Relaxed structures from a DFT study of randomly placed Al atoms on Si sites in TiSi2 (Fddd); 6.2 per 100 lattice sites, or 9% of the Si sites

They can include metastable forms, forms that only their symmetry keeps from distorting, and reference structures, such as a clean host or a free molecule. Many lattices were held, and may come from another functional. Learned potentials proposed many of the starting structures, and made any amorphous part.

A periodic cell (13 Al, 127 Si and 70 Ti atoms), relaxed in PBEsol with the lattice free:
210
Lattice="-4.7819 -12.3091 4.2696 4.7942 4.1149 12.8566 -11.9702 8.2172 4.2838" pbc="T T T"
Si -1.194 -3.399 2.142
Ti -3.58 -2.054 2.125
Si -1.199 -0.708 2.143
Si -3.586 0.701 2.122
Ti -4.827 -8.185 4.202
Si -7.212 -1.347 4.244
Ti -4.81 0.008 4.21
Ti -7.196 4.142 4.219
Si -4.777 -10.928 4.298
Si -2.423 -6.879 4.288
Si -4.787 -5.436 4.271
Ti -7.11 -4.093 4.266
Ti -2.394 -4.106 4.278
Si -4.769 -2.719 4.278
Si -2.383 -1.364 4.256
Ti 0.001 -0.005 4.285
Si -2.411 1.324 4.302
Si -7.162 1.391 4.288
Si -9.574 2.795 4.279
Si -4.789 2.752 4.262
Si -9.569 5.462 4.298
Ti -6.021 -10.285 6.417
Si -8.368 -8.923 6.417
Al -3.609 -8.888 6.389
Si -10.736 -7.469 6.375
Si -5.953 -7.516 6.398
Ti -3.584 -6.094 6.417
Si -10.767 -4.753 6.41
Si -5.977 -4.816 6.425
Si -1.201 -4.806 6.422
Si -8.379 -3.446 6.387
Si -3.589 -3.384 6.414
Ti -6.006 -2.059 6.392
Ti -1.165 -2.063 6.418
Ti -10.804 -2.027 6.444
Si -13.188 -0.697 6.394
Si -8.409 -0.733 6.38
Al -3.586 -0.674 6.405
Si -10.777 0.717 6.417
Si -5.945 0.688 6.38
Si -1.226 0.685 6.425
Ti -8.417 2.016 6.424
Ti -13.176 2.055 6.425
Ti -3.555 2.103 6.421
Ti 1.19 2.05 6.395
Si -10.775 3.411 6.419
Si -1.163 3.387 6.442
Si -8.354 4.782 6.407
Si -3.61 4.804 6.433
Ti -10.772 6.172 6.43
Ti -5.967 6.162 6.361
Ti -8.331 -6.177 6.473
Al -6.008 3.419 6.452
Si -4.76 -6.885 8.541
Si -11.949 -5.408 8.543
Ti -9.532 -4.13 8.515
Si -7.168 -2.775 8.508
Si -2.404 -2.718 8.544
Si -14.37 -1.338 8.52
Ti -12.012 0.031 8.499
Ti -7.167 -0.013 8.481
Si -4.774 1.362 8.523
Si -2.389 5.447 8.548
Si -4.797 -9.566 8.556
Ti -7.168 -8.211 8.559
Ti -2.396 -8.174 8.552
Si -9.571 -6.892 8.557
Si -7.155 -5.459 8.579
Si -2.388 -5.426 8.558
Ti -14.367 -4.093 8.58
Ti -4.773 -4.11 8.555
Ti 0.001 -4.099 8.565
Si -11.976 -2.697 8.555
Si -9.571 -1.382 8.561
Si -4.795 -1.353 8.569
Si 0.008 -1.355 8.576
Ti -2.394 0.004 8.609
Si -9.61 1.326 8.582
Al 0.007 1.363 8.582
Si -7.216 2.701 8.606
Si -2.339 2.75 8.589
Si 2.362 2.727 8.586
Si -11.982 2.77 8.552
Ti -9.616 4.088 8.573
Ti -4.719 4.091 8.627
Ti 0.013 4.174 8.57
Si -11.965 5.461 8.565
Al -7.16 5.462 8.587
Si -9.543 6.846 8.581
Ti -8.326 -2.121 10.634
Si -3.54 -7.501 10.696
Ti -5.958 -6.157 10.699
Ti -1.193 -6.078 10.701
Si -13.122 -4.808 10.715
Si -8.399 -4.822 10.69
Si -3.58 -4.795 10.695
Si -15.561 -3.398 10.713
Al -10.76 -3.398 10.676
Si -5.98 -3.378 10.699
Si -1.192 -3.362 10.697
Ti -13.2 -2.063 10.685
Ti -3.574 -2.034 10.702
Ti 1.208 -2.042 10.724
Si -5.994 -0.672 10.652
Si -1.168 -0.657 10.709
Al -10.75 -0.634 10.712
Si -13.168 0.686 10.689
Al -8.362 0.675 10.743
Si -3.585 0.721 10.697
Si 1.219 0.709 10.738
Ti -10.803 2.139 10.71
Ti -5.939 2.074 10.716
Si -3.56 3.407 10.732
Si 1.199 3.39 10.694
Si -8.351 3.455 10.705
Si -5.972 4.797 10.75
Si -1.186 4.828 10.71
Si -10.771 4.852 10.719
Ti -3.549 6.151 10.69
Si -10.777 7.548 10.731
Al -5.989 7.504 10.719
Si -8.359 8.907 10.723
Ti -1.196 2.072 10.765
Ti -8.428 6.175 10.781
Si -2.358 -6.872 12.83
Si -9.612 -5.447 12.795
Si -4.768 -5.413 12.833
Si 0.004 -5.423 12.847
Ti -7.171 -4.134 12.83
Ti -2.391 -4.084 12.833
Ti -12.01 -4.037 12.843
Si -14.359 -2.684 12.849
Si -9.563 -2.695 12.832
Si -4.811 -2.715 12.83
Si -0.003 -2.743 12.844
Si -11.956 -1.346 12.827
Al -7.202 -1.314 12.824
Ti -4.743 0.034 12.824
Si -2.375 1.35 12.845
Si -9.556 2.75 12.842
Si 0.015 5.442 12.842
Si -4.79 5.51 12.837
Si -2.387 6.887 12.84
Si -7.179 9.584 12.839
Si -2.391 -1.333 12.854
Ti 0.017 0.007 12.86
Si -11.981 1.323 12.856
Si 2.406 1.349 12.853
Si -7.154 1.392 12.888
Si -4.779 2.778 12.854
Si 0.02 2.766 12.857
Ti -7.173 4.113 12.885
Ti -2.38 4.116 12.851
Ti 2.4 4.107 12.855
Si -9.574 5.447 12.887
Si -7.175 6.864 12.901
Ti -9.541 8.197 12.873
Ti -4.755 8.256 12.902
Ti -9.61 0.055 12.974
Ti -3.552 2.082 14.93
Si -1.194 -7.486 15.011
Ti -3.581 -6.147 14.971
Si -5.974 -4.809 14.969
Si -1.21 -4.802 14.963
Si -8.39 -3.392 14.959
Si -3.603 -3.355 14.985
Si 1.199 -3.384 14.968
Ti -5.98 -2.076 14.977
Ti -10.732 -2.006 14.997
Ti -1.187 -2.039 14.993
Al -13.154 -0.667 15.004
Si -8.368 -0.685 15.034
Si 1.207 -0.692 14.999
Si -3.585 -0.648 14.991
Si -5.984 0.635 14.971
Si -1.177 0.723 14.979
Ti -8.384 2.074 15.01
Si -10.768 3.422 14.985
Si -5.95 3.389 15.014
Si -1.19 3.413 14.973
Si -8.367 4.823 15.008
Si -3.574 4.834 14.983
Ti -5.967 6.16 15.015
Ti -1.183 6.17 14.973
Si -8.362 7.519 15.014
Si -3.576 7.509 14.991
Si -5.983 8.925 15.01
Ti -8.363 10.28 15.009
Si -10.82 0.73 15.053
Si -2.387 -5.432 17.115
Ti -4.773 -4.147 17.114
Si -7.148 -2.72 17.12
Si -2.413 -2.733 17.137
Al -4.77 -1.363 17.143
Al -4.779 1.407 17.111
Si -7.151 2.769 17.138
Ti -9.576 4.129 17.125
Ti -4.784 4.193 17.125
Si -7.183 5.472 17.144
Si -9.566 6.88 17.143
Ti -7.176 8.231 17.147
Si -9.562 -1.311 17.152
Ti -11.945 0.028 17.213
Ti -7.228 0.033 17.155
Si -9.574 1.37 17.151
Si -7.179 10.985 17.153
Ti -8.363 -2.041 19.275
Si -10.755 -0.685 19.307
Si -8.376 0.724 19.304
Ti -10.787 2.072 19.266

A periodic cell (13 Al, 127 Si and 70 Ti atoms), relaxed in PBEsol with the lattice free:
210
Lattice="-11.9699 -4.1117 0.0026 2.3857 -12.3166 8.5696 -2.3902 8.2044 12.8458" pbc="T T T"
Ti -10.766 -6.156 2.138
Si -8.385 -4.812 2.134
Si -10.773 -3.396 2.134
Si -5.966 -3.357 2.149
Si -1.18 -3.385 2.117
Ti -8.383 -2.048 2.123
Si -5.972 -0.709 2.145
Ti -3.551 -2.06 2.209
Si -1.181 -0.698 2.172
Ti -2.369 -4.03 4.246
Si -7.188 -1.346 4.242
Ti -9.612 -8.201 4.265
Ti -4.765 -8.193 4.331
Si -7.15 -6.893 4.255
Al -2.38 -6.824 4.28
Si -9.57 -5.462 4.266
Si -0.036 -5.463 4.261
Si -4.728 -5.444 4.331
Ti -11.943 -4.109 4.292
Ti -7.174 -4.132 4.277
Si -9.563 -2.771 4.264
Si 0.013 -2.757 4.283
Si -4.796 -2.746 4.284
Si -11.937 -1.325 4.291
Si -2.403 -1.34 4.334
Ti -4.785 0.02 4.269
Si -2.371 1.35 4.261
Si -8.371 -11.588 6.411
Ti -10.786 -10.272 6.423
Ti -5.986 -10.306 6.442
Ti -1.218 -10.252 6.435
Si -3.569 -8.918 6.424
Si 1.199 -8.899 6.442
Si -10.788 -7.535 6.407
Si -1.192 -7.515 6.445
Ti -8.35 -6.158 6.359
Si -5.963 -4.811 6.438
Si -1.257 -4.811 6.396
Si -8.368 -3.403 6.412
Ti -10.77 -2.13 6.417
Ti -6.058 -2.039 6.367
Ti -1.167 -2.038 6.441
Si -8.418 -0.691 6.387
Si -3.616 -0.644 6.416
Al -10.768 0.677 6.422
Si -5.988 0.667 6.42
Si -1.186 0.711 6.397
Ti -3.551 2.071 6.367
Si -1.161 3.416 6.425
Si -8.411 -8.879 6.457
Si -6.002 -7.582 6.453
Ti -3.623 -6.211 6.497
Si -10.747 -4.864 6.452
Al -3.62 -3.384 6.476
Si -7.157 -2.763 8.549
Al -4.769 -1.436 8.549
Si -9.605 -1.312 8.526
Ti -2.345 0.005 8.504
Si -2.434 2.751 8.539
Ti -4.767 4.166 8.518
Si -9.569 -15.062 8.581
Si -7.188 -13.666 8.563
Al -2.377 -13.737 8.55
Ti -4.817 -12.367 8.565
Ti -9.573 -12.308 8.562
Ti 0.012 -12.306 8.619
Si -7.16 -10.959 8.571
Si -2.423 -10.963 8.59
Si -9.577 -9.579 8.559
Al -4.78 -9.589 8.597
Si 0.016 -9.59 8.56
Ti -7.191 -8.228 8.605
Ti -2.361 -8.205 8.581
Si -4.817 -6.897 8.6
Si -0.005 -6.869 8.559
Al -9.584 -6.841 8.558
Si -11.933 -5.492 8.586
Si -7.224 -5.477 8.557
Si -2.414 -5.434 8.57
Ti -4.827 -4.208 8.637
Ti -0.041 -4.136 8.553
Ti -9.577 -4.035 8.568
Si -11.989 -2.789 8.579
Si -2.393 -2.715 8.635
Ti -12.003 -0.03 8.608
Ti -7.242 -0.016 8.552
Si -9.575 1.353 8.588
Al -4.787 1.367 8.558
Si -7.129 2.758 8.61
Si -8.383 -13.018 10.689
Si -5.957 -11.596 10.687
Si -1.205 -11.634 10.705
Ti -8.379 -10.265 10.705
Ti 1.206 -10.253 10.716
Si -10.766 -8.89 10.686
Si -1.186 -8.929 10.713
Si -3.607 -7.553 10.707
Si -8.379 -7.509 10.743
Si 1.201 -7.495 10.701
Ti -1.199 -6.164 10.7
Ti -5.994 -6.149 10.724
Si -8.412 -4.833 10.697
Si -3.588 -4.834 10.739
Si -10.812 -3.423 10.725
Si -5.99 -3.385 10.712
Si -1.199 -3.419 10.72
Ti -8.401 -2.072 10.671
Si -10.78 -0.718 10.687
Si -5.98 -0.699 10.695
Al -1.202 -0.688 10.734
Si -3.573 0.629 10.681
Si -13.175 0.725 10.706
Si -8.394 0.696 10.698
Ti -10.786 2.044 10.714
Ti -1.212 2.119 10.682
Si -8.355 3.403 10.723
Si -3.658 3.37 10.67
Al -6.019 4.81 10.739
Ti -3.564 6.108 10.709
Ti -3.564 -10.284 10.779
Si -5.992 -8.904 10.765
Ti -10.767 -6.168 10.775
Ti -3.603 -2.105 10.795
Ti -6.022 1.992 10.776
Ti -7.166 -12.328 12.78
Si -9.583 -10.967 12.825
Ti 0.007 -8.213 12.841
Si -2.398 -6.866 12.841
Si -0.006 -5.452 12.825
Si -9.56 -2.732 12.841
Si -7.177 -1.384 12.802
Si -11.98 -1.338 12.818
Ti -9.617 0.003 12.782
Ti -4.792 -0.006 12.848
Si -2.385 1.313 12.789
Si -9.592 2.755 12.847
Si -4.805 2.763 12.828
Ti -11.967 4.093 12.84
Ti -2.407 4.087 12.815
Si -9.541 5.435 12.836
Si -2.408 6.882 12.837
Si -4.795 -10.966 12.877
Si -7.191 -9.598 12.878
Si -2.385 -9.549 12.858
Ti -9.583 -8.218 12.855
Ti -4.784 -8.222 12.881
Si -7.185 -6.882 12.859
Si -9.571 -5.451 12.876
Si -4.795 -5.468 12.861
Ti -11.936 -4.091 12.915
Ti -7.195 -4.127 12.853
Ti -2.404 -4.11 12.857
Si -4.807 -2.774 12.876
Si -0.026 -2.722 12.857
Si -2.407 -1.358 12.906
Si -11.974 1.339 12.85
Si -7.218 1.275 12.894
Ti -7.209 3.993 12.92
Si -4.809 5.463 12.885
Ti -10.836 -2.101 14.927
Al -8.367 -0.674 14.949
Ti -3.562 2.057 14.916
Ti -10.803 -10.241 14.976
Ti -5.958 -10.239 15.022
Si -8.383 -8.912 14.997
Si -3.569 -8.949 15.013
Si -10.774 -7.507 14.977
Si -5.981 -7.504 15.007
Si -1.185 -7.495 14.969
Ti -8.381 -6.164 14.995
Ti -3.586 -6.159 14.991
Si -10.782 -4.839 15.016
Si -5.994 -4.821 14.993
Si -1.207 -4.811 14.978
Si -8.406 -3.398 15.009
Si -3.592 -3.402 15.006
Ti -5.969 -2.087 14.997
Ti -1.199 -2.056 15.011
Si -13.173 -0.722 14.963
Si -3.612 -0.678 15.017
Si -10.731 0.65 14.985
Si -6.012 0.671 14.986
Si -1.215 0.705 14.998
Ti -8.372 2.126 15.001
Si -5.942 3.367 15.024
Si -9.572 -9.606 17.117
Ti -7.18 -8.222 17.137
Si -9.576 -6.905 17.126
Si -4.792 -6.852 17.111
Si 0.001 -6.88 17.118
Si -7.192 -5.454 17.111
Ti -9.585 -4.178 17.138
Ti -4.807 -4.099 17.13
Ti 0.021 -4.131 17.067
Si -11.958 -2.762 17.121
Si -2.408 -2.76 17.118
Si -7.229 -2.711 17.123
Al -9.611 -1.391 17.146
Si -4.792 -1.363 17.145
Ti -2.362 -0.02 17.142
Si -11.985 -5.503 17.16
Si -2.399 -5.447 17.168
Ti -6.048 -6.155 19.218
Si -10.804 -8.909 19.257
Si -8.382 -7.519 19.275
Ti -10.742 -6.149 19.272
Si -8.387 -4.837 19.266
Si -3.562 -4.773 19.269
Si -5.99 -3.424 19.307
Al -1.187 -3.421 19.262

A periodic cell (13 Al, 127 Si and 70 Ti atoms), relaxed in PBEsol with the lattice free:
210
Lattice="-11.9679 0.0033 -4.2843 -2.3907 -12.3166 8.5701 -2.3936 8.2057 12.8466" pbc="T T T"
Ti -10.802 -2.047 -2.086
Si -8.38 -0.702 -2.13
Si -10.777 0.709 -2.125
Si -11.941 -5.458 -0.039
Ti -9.564 -4.103 -0.003
Si -11.991 -2.788 0.017
Si -7.188 -2.791 0.012
Si -9.574 -1.34 -0.002
Si -4.79 -1.32 0.002
Ti -11.98 0 -0.004
Ti -2.392 0.01 0.008
Si -9.556 1.367 -0.011
Ti -7.202 -0.076 0.052
Si -13.166 -7.485 2.14
Ti -10.727 -6.177 2.133
Al -13.139 -4.777 2.105
Si -8.368 -4.816 2.136
Si -10.776 -3.405 2.129
Si -5.973 -3.401 2.138
Ti -3.59 -2.064 2.135
Ti -13.17 -1.989 2.115
Ti -8.375 -2.048 2.124
Si -10.783 -0.709 2.128
Si -1.2 -0.729 2.138
Si -13.169 0.731 2.127
Si -8.369 0.734 2.121
Si -3.604 0.713 2.145
Ti -10.791 2.046 2.133
Si -5.976 -0.71 2.164
Ti -5.969 2.041 2.215
Si -13.171 3.404 2.157
Ti -2.422 -4.088 4.216
Ti -9.604 0.034 4.216
Si -11.966 -9.523 4.257
Ti -9.603 -8.177 4.268
Si -7.175 -6.861 4.276
Si -11.998 -6.807 4.27
Si -9.562 -5.441 4.288
Si -4.791 -5.441 4.259
Ti -11.869 -4.074 4.285
Ti -7.17 -4.11 4.275
Si -4.781 -2.76 4.279
Si -9.539 -2.72 4.28
Si -11.965 -1.366 4.269
Si -7.169 -1.357 4.257
Si -2.414 -1.335 4.268
Ti -4.796 0.018 4.29
Si -11.991 1.324 4.297
Si -7.211 1.333 4.302
Si -2.412 1.34 4.294
Si -9.6 2.78 4.257
Si -4.791 2.772 4.311
Ti -11.977 4.115 4.279
Ti -7.193 4.104 4.287
Al -8.391 -11.618 6.413
Ti -10.838 -10.268 6.356
Si -13.202 -8.928 6.414
Si -8.378 -8.898 6.425
Si -3.591 -8.931 6.418
Si -10.755 -7.542 6.439
Si -5.993 -7.539 6.409
Ti -8.373 -6.156 6.423
Ti -3.634 -6.191 6.365
Si -10.783 -4.815 6.436
Si -5.978 -4.82 6.416
Al -13.178 -3.473 6.433
Si -3.533 -3.454 6.438
Si -8.366 -3.417 6.427
Ti -10.744 -2.094 6.419
Ti -5.959 -2.078 6.412
Al -13.164 -0.68 6.42
Al -8.387 -0.692 6.393
Si -3.614 -0.717 6.411
Si -10.768 0.669 6.417
Si -6.037 0.707 6.443
Ti -3.6 2.044 6.438
Ti -13.167 2.105 6.419
Ti -8.417 2.104 6.372
Si -10.794 3.425 6.429
Si -5.983 3.41 6.418
Si -13.173 4.826 6.405
Si -8.386 4.818 6.449
Ti -5.927 -10.264 6.505
Ti -13.101 -6.227 6.502
Al -9.568 -9.609 8.549
Ti -2.367 -8.271 8.514
Si -4.769 -6.828 8.536
Si -2.355 -2.727 8.542
Si -4.78 -1.348 8.543
Ti -2.422 0.02 8.503
Si -14.33 1.311 8.539
Si -9.517 1.323 8.535
Si -2.398 -10.995 8.572
Si -7.217 -10.94 8.616
Si -14.386 -9.537 8.555
Si -4.77 -9.528 8.62
Ti -12.002 -8.184 8.567
Ti -7.144 -8.189 8.58
Si -14.376 -6.858 8.61
Si -9.575 -6.862 8.566
Al -2.394 -5.479 8.623
Si -11.981 -5.421 8.584
Si -7.179 -5.45 8.556
Ti -14.395 -4.11 8.645
Ti -9.569 -4.111 8.57
Ti -4.82 -4.082 8.571
Si -11.976 -2.703 8.572
Si -7.182 -2.72 8.566
Si -14.348 -1.387 8.573
Si -9.579 -1.354 8.58
Ti -11.932 0.028 8.615
Ti -7.178 -0.045 8.567
Si -4.836 1.339 8.595
Al -7.164 2.733 8.568
Si -11.955 2.752 8.562
Si -2.407 2.763 8.565
Ti -9.57 4.049 8.574
Ti -14.375 4.084 8.552
Ti -4.761 4.124 8.566
Si -2.396 5.447 8.576
Al -11.949 5.485 8.555
Si -7.208 5.455 8.573
Si -14.328 6.839 8.576
Al -9.574 6.86 8.56
Ti -3.594 -10.321 10.724
Si -10.783 -8.909 10.715
Si -5.954 -8.901 10.744
Si -13.174 -7.5 10.713
Si -8.396 -7.54 10.699
Al -3.585 -7.5 10.701
Ti -10.772 -6.152 10.702
Ti -6.025 -6.147 10.705
Si -13.165 -4.806 10.726
Si -8.382 -4.823 10.706
Si -10.782 -3.397 10.695
Si -5.99 -3.421 10.721
Ti -13.164 -2.06 10.727
Ti -8.397 -2.078 10.717
Ti -3.615 -2.09 10.702
Si -10.749 -0.715 10.709
Al -5.972 -0.706 10.736
Si -13.155 0.705 10.713
Si -8.318 0.695 10.694
Si -3.588 0.662 10.704
Ti -10.755 2.03 10.693
Si -13.139 3.428 10.681
Si -8.372 3.377 10.732
Si -3.584 3.394 10.701
Si -10.745 4.819 10.713
Si -5.988 4.794 10.689
Ti -3.593 6.16 10.711
Si -6.01 7.514 10.714
Si -3.575 -4.787 10.756
Ti -5.945 2.079 10.767
Ti -8.35 6.099 10.764
Si -11.959 -6.862 12.829
Si -9.581 -5.456 12.849
Si -4.785 -5.488 12.838
Si -14.373 -5.443 12.836
Ti -11.972 -4.094 12.84
Si -9.567 -2.767 12.836
Si -11.967 -1.335 12.831
Ti -14.353 0.005 12.848
Ti -9.563 0.001 12.84
Si -11.949 1.345 12.835
Si -7.154 1.322 12.846
Si -9.562 2.747 12.84
Ti -7.171 4.105 12.847
Si -4.782 5.45 12.838
Ti -4.811 -8.222 12.912
Si -7.194 -6.873 12.855
Ti -7.185 -4.115 12.854
Si -14.362 -2.76 12.863
Si -4.808 -2.724 12.857
Si -7.189 -1.362 12.884
Ti -4.749 0.026 12.906
Si -4.766 2.772 12.858
Ti -13.162 -6.157 14.894
Ti -10.781 -2.054 14.917
Si -5.995 -7.49 15.004
Ti -8.376 -6.147 15.001
Ti -3.606 -6.147 15.005
Si -15.541 -4.828 15.009
Si -10.772 -4.802 14.953
Si -5.985 -4.808 15
Si -13.14 -3.423 15.007
Si -8.386 -3.374 14.99
Si -3.608 -3.391 15.019
Ti -15.56 -2.052 14.995
Ti -5.978 -2.06 15.015
Si -13.16 -0.715 14.971
Si -8.362 -0.7 14.979
Si -3.571 -0.718 15
Si -10.746 0.673 14.996
Si -5.974 0.696 15
Ti -8.371 2.042 14.978
Ti -3.572 2.037 14.966
Si -5.982 3.382 14.966
Si -3.586 4.805 14.97
Si -7.18 -5.445 17.148
Ti -9.522 -4.164 17.078
Ti -4.791 -4.106 17.149
Ti -14.385 -4.029 17.141
Si -11.929 -2.716 17.08
Si -4.778 -1.341 17.142
Ti -7.144 0.023 17.129
Si -4.753 1.383 17.124
Si -7.206 -2.745 17.151
Al -9.576 -1.396 17.15
Si -5.988 -3.403 19.283
